RPBE ΔSCF on r2SCAN+rVV10 geometries predicts that a surface Mo atom (bonded to O and 10 Mo, and to C of the adsorbate; 0.9 Å below the adsorbate-free surface's top heavy atom) beside intact adsorbed AlMe3 on Mo(110), with half a layer of O in threefold hollows (2×1) (coverage 0.89 per nm²) (remark: its lab check passed, but had no case like this; at best metastable, as a reacted form is lower) has a Mo 3d5/2 binding energy (referenced to the Fermi level, calibrated to one measured line) of 228.12 eV and a Mo 3d5/2 chemical shift referenced to the substrate's own Mo 3d5/2 line of 0.22 eV.
HSE06 ΔSCF on r2SCAN+rVV10 geometries gives a Mo atom (in ClMoO2; bonded to 2 O and Cl, and to 2 O and N of the surface) of the adsorbed product of the step N-H* + MoO2Cl2 → N-MoO2Cl* + HCl on aminated monoclinic HfO2(001), with 3.8 bridging NH2 and 3.8 bridging OH per nm² (coverage 0.95 per nm²) (remark: its lab check passed, but had no case like this; the surface is metastable, as it has a lower form; its calibration, in a metal, may not carry over; the product may have lower forms; less sure, as electrons probably drifted into a level that the hole pulls down; functionals disagree widely; less sure for a transition metal in a compound) a Mo 3d5/2 core-level binding energy (CLBE, from the surface's pre-adsorption vacuum level, aligned to one measured peak) of 237.24 eV.